compound & case & theory & net Bader charge on the adsorbate's original atoms [e] & work function change on adsorption [eV] \\
\hline
ClF3 adsorbed on bare Ta(110) & coverage 0.81 per nm², reacted: split into Cl (on Ta) and 3 × F (on Ta), 3 Cl-F bonds opened & r2SCAN+rVV10 & -3.07 & -0.31 \\